{"formula": "amorphous SiO2 with 4.1 OH/nm²", "case": "reaction O-H* + Ta(NMe2)5 → O-Ta(NMe2)4* + HNMe2 (Ta(NMe2)5 = pentakis(dimethylamido)tantalum), cell footprint 1.45 nm², gas pressure set to 10 Pa", "xc": "transition-state theory on ωB97M-V//r2SCAN+rVV10", "remark": "r2SCAN+rVV10 missed its lab check on sticking probabilities; a lower path may exist; one patch of a glass that a learned potential made; the slab has a lower form", "log10 of the net rate per site in s⁻¹ at 150 °C, for this reaction in the absence of competing ones": 4.1, "log10 of the net rate per site in s⁻¹ at 250 °C, for this reaction in the absence of competing ones": 4.1, "log10 of the net rate per site in s⁻¹ at 350 °C, for this reaction in the absence of competing ones": 4.0, "log10 of the net rate per site in s⁻¹ at 450 °C, for this reaction in the absence of competing ones": 3.9}
{"formula": "wurtzite ZnO with Mg on 66.7% of the cation sites", "case": "(0001) film at 0% biaxial strain, one quasi-random Mg32Zn16O48 cell, lowest unconstrained path found for polarization reversal in 48 formula units", "xc": "HSE06 on r2SCAN+rVV10 geometries", "remark": "not checked against measurements", "energy barrier for polarization reversal [meV per formula unit]": 53.2}
{"formula": "H interstitial in an amorphous In-Ga mixed oxide (In:Ga = 1:5 by moles of metal)", "case": "180-atom model no. 1", "xc": "DD-PBE0", "remark": "a learned potential made the glass; the activation energy is too high, to judge by measurements", "long-range diffusion barrier relative to the most stable site, q = +1 [eV]": 1.44}
{"formula": "gaseous Y(EtCp)3", "case": "name: tris(ethylcyclopentadienyl)yttrium", "xc": "ωB97X-D3(BJ)", "center-to-ligand d_min(Y–C) [Å]": 2.631, "longest Y(center)–C(ligand) distance [Å]": 2.698, "EtCp-Y-EtCp angle [degrees]": 120}
{"formula": "gaseous Ti(allyl)Cl3", "case": "name: (allyl)trichlorotitanium", "xc": "ωB97M-V//ωB97X-D3(BJ)", "change in cation energy upon geometry optimization from the neutral structure (cation rearranges) [eV]": -0.80, "ΔE_relax (anion, neutral geometry → anion geometry) [eV]": -0.44}
{"formula": "tetragonal O4SiZr", "sg": "I41/amd", "case": "K_{i} defect", "xc": "DFT-r2SCAN", "remark": "this charge state isn't settled", "minimum K–O interatomic distance in charge state -1 [Å]": 2.21}
{"formula": "amorphous In-Ga-Zn oxide (In:Ga:Zn = 4:1:1)", "case": "O atom (bonded to 3 In; 3.76 Å from the defect) at an O vacancy holding one H (charge -1; as H on metal; the missing O was bonded to 3 In and 1 Zn; nearest metals Ga at 1.7 Å, In at 1.7 Å, In at 2.5 Å, In at 2.9 Å and Zn at 3.2 Å)", "xc": "DFT-r2SCAN", "remark": "not checked against measurements; a learned potential made the glass; metals trap two of the electrons, and in HSE06 such forms are almost never as stable as charge +1; without the cell's charged background, about 0.2 eV higher per unit of positive charge; with the core hole its sign may differ", "O 1s binding energy shift without final-state effects, relative to the O average in the defect-free film [eV]": -0.42, "O 1s binding energy shift in the initial-state approximation, relative to the same atom without the defect [eV]": -0.06}
{"formula": "BN", "sg": "F-43m", "case": "Cl on N's site, charge +2", "xc": "DFT-r2SCAN", "direction-independent on-site spring constant k of chlorine [eV/Å²]": 28.3}
{"formula": "diffusion of the Al self-interstitial along the coincidence interface of Al3Sc(111) with Ta-terminated WC-type TaN(0001)", "case": "matched at 1:4 surface cells, rotated by 0°, TaN strained by -1.6% and -1.6%", "xc": "DFT-PBEsol", "remark": "the same calculation in r2SCAN missed its lab check; an idealized interface", "migration barrier along [10-1] [eV]": 0.32, "migration barrier along [-12-1] [eV]": 0.32, "migration barrier along the easiest direction, referenced to bulk [eV]": 0.28, "migration barrier in the easiest direction minus the bulk's, plus the segregation energy [eV]": -0.70}
{"formula": "monoclinic P21/c polymorph of ZrO2 doped with aluminum (6.25% of metal sites, each cation plane normal to the polar phase's b axis filled before the adjacent one is started) and compensated by oxygen vacancies (1.56% of oxygen sites)", "case": "variable-cell relaxation to zero stress, Zr30Al2O63 supercell", "xc": "DFT-r2SCAN", "average clamped static dielectric constant": 19.7, "smallest principal component of the clamped static dielectric tensor": 17.1, "intermediate principal low-frequency dielectric constant at constant strain, ionic plus electronic": 20.2, "maximum principal value of the clamped static dielectric tensor (constant strain)": 22.0}
{"formula": "the gas-phase dissociation Si(NH2)3 → Si(NH2)2 + NH2", "xc": "ωB97M-V//ωB97X-D3(BJ)", "remark": "not checked against measurements", "bond dissociation energy (BDE) at 0 K [eV]": 2.27}
{"formula": "clean (0001) surface of ruthenium", "case": "surface Ru atom (bonded to 9 Ru, and to Cl and Mo of the adsorbate; 0.1 Å above the adsorbate-free surface's top heavy atom) beside the adsorbed product of the step MoO2Cl2 → MoOCl2* + O*, adsorbed at a surface density of 0.99 × 10¹⁴ per cm²", "xc": "r2SCAN on r2SCAN+rVV10 geometries", "remark": "the product may have lower forms", "Ru Bader charge (ground state) [e]": 0.00, "QTAIM charge of Ru in the presence of the core hole, including the hole's charge [e]": -0.27}
{"formula": "zinc-blende Ge0.5Si0.5", "case": "Fe_{Ge} defect, ordered structure, charge state -1, 1 unpaired electron, free-carrier scattering neglected", "xc": "r2SCAN + T-matrix and Boltzmann transport", "remark": "this method missed its lab check on dopants that give free carriers; leaves out scattering by the defect's spin or reorientation; rough, as its electronic state depends on the k-points; the real, disordered material conducts heat much less well", "phonon thermal conductivity at 300 K and a defect density of 1 × 10¹⁷ cm⁻³ [W m-1 K-1]": 124, "lattice thermal conductivity at 300 K for a defect concentration of 1 × 10¹⁸ cm⁻³ [W m-1 K-1]": 108, "lattice thermal conductivity (LTC) with 1 × 10^19 defects/cm^3 at T = 300 K [W m-1 K-1]": 73.3, "300 K lattice thermal conductivity at a defect density of 1E20 cm-3 [W m-1 K-1]": 29.5, "phonon heat conductivity for 1 × 10²¹ defects per cubic centimeter at 300 K [W m-1 K-1]": 7.16}
{"formula": "MoI2 on tetragonal MoSi2(112) with Si termination", "xc": "optB88-vdW//rev-vdW-DF2", "remark": "the same calculation in rev-vdW-DF2 missed its lab check", "formation energy, ΔE_form, using solid Mo, HI gas and H2 gas as references [eV]": -3.41}
{"formula": "amorphous gallium zinc oxide with an atomic Ga:Zn ratio of 1:1", "case": "H atom (neighbours Ga at 1.59 Å (which has 4 O), Zn at 1.91 Å (3 O); nearest O at 2.83 and 2.83 Å) at an O vacancy holding one H (charge 0; as H on metal; the missing O was bonded to 2 Ga and 1 Zn; nearest metals Ga at 1.9 Å, Ga at 1.9 Å, Zn at 2.0 Å, Ga at 3.6 Å and Ga at 3.6 Å)", "xc": "DFT-r2SCAN", "remark": "a learned potential made the glass; it may ionize in a larger cell; this form is never the stable one in HSE06", "integrated s spin density within the atom's PAW sphere [electrons]": 0.013}
{"formula": "e + NbCl5(CO) → CO + NbCl5+ + 2e (dissociative ionization, gas phase)", "xc": "ωB97M-V//ωB97X-D3(BJ)", "remark": "not checked against measurements", "thermochemical threshold Eth(0 K) [eV]": 10.50}
{"formula": "antipolar o-Hf0.5Zr0.5O2 (Pbca) containing 6.25% Gd and 3.12% Ti on a cation basis plus compensating V_O on 1.56% of the O sublattice", "case": "cell and ions relaxed to zero stress, single Zr15Hf14Gd2TiO63 SQS cell", "xc": "r2SCAN+rVV10", "effective coordination number around Ti": 5.5, "average bond length lav of Ti [Å]": 1.966, "effective coordination number around O": 3.3, "average bond length lav of O [Å]": 2.134}
{"formula": "orthorhombic nickel silicide (NiSi)", "sg": "Pnma", "xc": "RPBE", "remark": "not checked against measurements", "unbound Schottky defect formation energy per f.u. [eV]": 2.49, "formation energy of a well-separated antisite pair [eV]": 3.74, "nickel vacancy-interstitial pair formation energy, defects far apart [eV]": 2.45, "silicon vacancy-interstitial pair formation energy, defects far apart [eV]": 4.55}
{"formula": "the aqueous cleavage of the In-O bond of InF2(H2O)-OIn(OH)2(H2O) (a cluster model of In2O3) by HF with H3O⁺", "case": "3 further explicit waters, etchant at 1 mol/L, its parts already together, a path on which the metal first binds the new group", "xc": "ωB97M-V/SMD//B3LYP-D4", "remark": "this method missed its lab check; rough, as its top isn't a saddle; the metal has fewer neighbors than in many solids, so may react far more easily than its film; the metal may hold too few waters; ωB97M-V's barriers on metals are below measured ones; forms with a further bridge, which can be much lower, were left out", "ΔG‡ at 25 °C (maximum rise in G from the reactants or any prior minimum) [kJ/mol]": 66.4, "log10 of the reaction rate per bond in 1/s from the Eyring equation at 25 °C with the preassociated etchant complex at 1 M": 1.2}
{"formula": "the gas-phase dissociative ionization e⁻ + Ir(EtCp)(C2H4) → Ir(C2H4) + EtCp⁺ + 2 e⁻", "xc": "ωB97M-V//ωB97X-D3(BJ)", "remark": "not checked against measurements; a ground state's spin is unsure", "thermochemical threshold Eth(0 K) [eV]": 11.87}
{"formula": "Cl at the Σ3 (111)[1-10] symmetric tilt grain boundary in bcc Mo", "case": "substituting for Mo, 5.82 solute atoms per nm²", "xc": "LAK + Landauer transport", "remark": "the same calculation in r2SCAN missed its lab check on pure metals' clean boundaries; the solute changed the boundary's structure; may not be converged", "ΔγGB (specific resistance change from the clean GB) [fΩ m²]": 0.579, "AR [fΩ m²]": 1.39, "average electron reflection coefficient [%]": 61.7, "specific Landauer conductance (per unit area) [×10¹⁵ S/m²]": 0.4450}
{"formula": "otherwise H-covered 4H-SiC(11-20)", "case": "reaction Al(CH3)3(g) → Al(CH3)2* + CH3* (dissociative adsorption; Al(CH3)2 goes to the C atom and CH3 to the Si atom) at two bonded surface atoms (bare Si and bare C), 1.07 nm² cell", "xc": "rev-vdW-DF2//r2SCAN+rVV10", "remark": "not checked against measurements", "adsorption energy before reaction (negative if bound) [eV]": -0.79, "energy change on going from the separated reactants to the product [eV]": -3.07}
{"formula": "gas-phase dissociation EtNH2 → CH2NH2 + CH3", "case": "parent molecule: ethylamine", "xc": "CCSD(T)//ωB97X-D3(BJ)", "remark": "not checked against measurements", "bond dissociation energy (BDE) at 0 K [eV]": 3.48}
{"formula": "substitutional F on the O site in amorphous In-Ga-O (In:Ga = 1:1)", "case": "O site with bonds to Ga (1.84, 1.85 Å) and In (2.18 Å) before defect formation, εF at the CBM, μ = ½E(F2) and ½E(O2)", "xc": "DFT-r2SCAN", "remark": "a learned potential made the glass; not checked against measurements; one site in one model", "formation energy of the defect in the +1 charge state [eV]": -0.48}
{"formula": "free-standing Hf0.5Zr0.5O2 slab (parent phase: polar orthorhombic Pca21, orientation: (011), cation layers: 8)", "case": "polarization along the c axis, alternating Hf/Zr layers, OH⁻ added to the positive side and H⁺ to the negative side, 1 of each per 37 Å² surface cell", "xc": "HSE06 on r2SCAN+rVV10 geometries", "remark": "not checked against measurements; sensitive to the arrangement of H", "vacuum-level shift on going from the negatively to the positively polarised face [eV]": 1.43}
{"formula": "pair of bare W(110) and, as its reference, amorphous SiO2 with 4.1 OH/nm²", "case": "initial uptake of tetraisopropoxohafnium after the inhibitor acetic acid (100 Pa; a layer with a one-molecule gap in each cell wherever it stays), p_precursor = 10 Pa", "xc": "transition-state theory on r2SCAN+rVV10 (no better than guessing on published processes)", "remark": "this method missed its lab check on sticking probabilities; first steps on ideal surfaces, not a film's selectivity; one patch of a glass that a learned potential made; the slab has a lower form; this approach missed its lab check on selectivity; uptake on SiO2 is rough; uptake on W(110) is rough", "log10 of the ratio of the uptake rate on W(110) to that on SiO2 at 150 °C": -28.0, "log10 of the ratio of the uptake rate on W(110) to that on SiO2 at 250 °C": -24.6}
{"formula": "amorphous In-Ga-Zn oxide (In:Ga:Zn = 1:1:2)", "case": "In atom (bonded to 6 O at 2.15 to 2.54 Å), defect-free, quenched sample 6", "xc": "DFT-r2SCAN", "remark": "such values missed their lab check, which had only other elements; a learned potential made the glass", "¹¹⁵In C_Q [MHz]": 192, "quadrupolar asymmetry": 0.34}
{"formula": "the Σ13 (510)[001] symmetric tilt grain boundary in fcc Ag", "xc": "DFT-r2SCAN", "r_min(Ag–Ag) [Å]": 2.68}
{"formula": "change from [Sc(OH)3(H2O)3] (distorted octahedron, spin multiplicity 1) to [Sc(OH)3(H2O)2] (trigonal bipyramid, spin multiplicity 1) in aqueous medium", "case": "reaction balanced with liquid water", "xc": "LC-ωPBE-D3(BJ)/SMD//B3LYP-D4 with no outer waters", "remark": "not checked against measurements", "ΔG°(25 °C) [kJ/mol]": 8.0}
{"formula": "monoclinic Ga2O3", "case": "Hg_{Ga} defect, 6-fold O-coordinated Ga site, mean distance 2.00 Å, total magnetic moment 2 μB for q = +1 and 1 μB for q = 0", "xc": "DFT-r2SCAN", "generalized coordinate change ΔQ, charge states +1/0 [amu^½ Å]": 1.93, "largest atom displacement on changing charge state, +1/0 [Å]": 0.16}
{"formula": "cubic C", "sg": "Fd-3m", "case": "Sn_{C}–V_{C} pair, charge state -2", "xc": "DFT-r2SCAN", "remark": "such values missed their lab check", "average change in carbon 1s binding energy from its perfect-crystal value for 6 atoms 2.1 Å from the defect center (initial-state approximation) [eV]": -3.61, "average change in carbon 1s binding energy from its perfect-crystal value for 10 atoms 2.7 Å from the defect center (initial-state approximation) [eV]": -1.63}
{"formula": "second intermediate along the pathway by which HF breaks the Si–Ge bond of Si(GeH3)(OH)2-GeH3 (a cluster representing SiGe) in water", "case": "3 further explicit waters, etchant at 1 mol/L, associative path; at this point: with the bond broken and a new group on the center", "xc": "ωB97M-V/SMD//B3LYP-D4", "IAO partial charge of the central Si [e]": 1.61, "net atomic charge of the leaving Ge from IAO population analysis [e]": -0.29, "Si-F WBO (newly formed bond)": 0.61}